With transition-state theory on optB88-vdW//r²SCAN+rVV10, we obtain for tris(cyclopentadienyl)lanthanum adsorbed on a full inhibitor layer of aniline (bound by aniline + OH* → C6H6N* + H2O; 4.2 per nm²) on a-HfO2 with a surface OH coverage of 6.7 per nm² (A = 1.19 nm², P = 10 Pa) (remark: not checked against measurements; one patch of a glass that a learned potential made; with estimated vibrations) a log10 of the equilibrium site occupancy (fraction of sites) by the intact molecule at 250 °C, neglecting reactions of -3.7.
Calculations on the reaction [C6H6N]* + Ru(acac)2(CO)2 → [C6H6N]Ru(acac)2(CO)* + CO (Ru(acac)2(CO)2 = bis(acetylacetonato)dicarbonylruthenium) at a full inhibitor layer of aniline (bound by aniline → C6H6N* + ½ H2; 4.5 per nm²), less one molecule per cell, on clean TiN (100) facet (A = 1.78 nm², P = 10 Pa) with transition-state theory on rev-vdW-DF2//r²SCAN+rVV10 (remark: not checked against measurements; with estimated vibrations) yield an Arrhenius activation energy of the surface reaction starting from the adsorbed state at 250 °C of 2.75 eV, a log10 of the rate constant from the adsorbed state in s⁻¹ at 250 °C of -16.8, a log10(k_−1/s⁻¹) for the reverse step at 250 °C of 6.9 and a log10 of the reaction probability per impingement at T = 250 °C of -30.4.
With optB88-vdW//r²SCAN+rVV10, we obtain for the reaction Zr(NMe2)4 → C8H23N4Zr* + H* (by C-H scission; Zr(NMe2)4 = tetrakis(dimethylamido)zirconium) at a full inhibitor layer of butanethiol (bound by BuSH → C4H9S* + ½ H2; 6.1 per nm²), less one molecule per cell, on clean W(110) surface (1.48 nm² periodic slab model) (remark: not checked against measurements; from a constrained structure, not a true saddle; the reference layer relaxed to a lower form) an E_TS relative to the separated reactants of 3.45 eV, an activation barrier from the adsorbed state of 4.35 eV and a ΔE_TS, inhibited minus uninhibited surface, each at its best site of 6.54 eV.
Calculations on HfCl4 adsorbed on a full inhibitor layer of butylsilane (bound by SiH3(nBu) → SiC4H10* + H2; 6.3 per nm²), less one molecule per cell, on clean Ru(0001) surface (1.57 nm² periodic slab model) with r²SCAN+rVV10 (remark: not checked against measurements; the reference layer relaxed to a lower form) yield a molecular E_ads, negative for exothermic adsorption of -0.38 eV.
Calculations on MoCl5 adsorbed on a full inhibitor layer of benzoic acid (bound by PhCOOH + OH* → C7H5O2* + H2O; 3.4 per nm²) on a-SiO2 with a surface OH coverage of 4.1 per nm² (1.45 nm² periodic slab model) with transition-state theory on optB88-vdW//r²SCAN+rVV10 (remark: not checked against measurements; one patch of a glass that a learned potential made; the slab has a lower form; with estimated vibrations) yield an Arrhenius activation energy E_a,des for desorption of the intact molecule, T = 400 °C of 0.74 eV, a log10 of the rate coefficient for molecular desorption in s⁻¹ at 250 °C of 9.4, a log10 of the rate coefficient for molecular desorption in s⁻¹ at 400 °C of 11.0 and a log10 of the rate coefficient for molecular desorption in s⁻¹ at 550 °C of 12.0.